crystal & system & theory & remark & result \\
\hline
InMe3 adsorbed on amorphous SiO2 with 4.1 Si-CH3 per nm² & coverage 0.69 × 10¹⁴ cm⁻², molecular state & ωB97M-V//r2SCAN+rVV10 & not checked against measurements; one small patch, and a learned potential made the glass; at best metastable, as a reacted form is lower in r2SCAN+rVV10 & adsorption energy, defined as E(adsorbate/surface) − E(surface) − E(free adsorbate) -0.74 eV \\
NF3 adsorbed on hydroxylated monoclinic HfO2(-111), with 2.3 terminal OH and 2.3 bridging OH per nm² & coverage 0.76 per nm², intact & ωB97M-V//r2SCAN+rVV10 & not checked against measurements; at best metastable, as a reacted form is lower in r2SCAN+rVV10 & adsorption energy, defined as E(adsorbate/surface) − E(surface) − E(free adsorbate) -0.49 eV \\
Al(CH3)2I adsorbed on Mo(111) & - & rev-vdW-DF2 & this method missed its lab check; some starts fell apart, so it may be short-lived & energy of adsorption (negative = exothermic) -3.52 eV; formation energy referenced to solid Al and gas-phase CH₄, HI and H₂ -3.25 eV \\
SiH(NMe2)3 adsorbed on Si(100)-(2×1), with one Cl on each dimer atom & coverage 0.85 × 10¹⁴ cm⁻², molecular state & r2SCAN+rVV10 & not checked against measurements; the gap nearly closes, so it's sensitive to the cell and method & adsorption energy, defined as E(adsorbate/surface) − E(surface) − E(free adsorbate) -0.51 eV \\
Si(OEt)4 adsorbed on hydroxylated α-Al2O3(0001), with 15.3 bridging OH per nm² & coverage 0.73 per nm², intact & ωB97M-V//r2SCAN+rVV10 & not checked against measurements & adsorption energy, defined as E(adsorbate/surface) − E(surface) − E(free adsorbate) -1.19 eV \\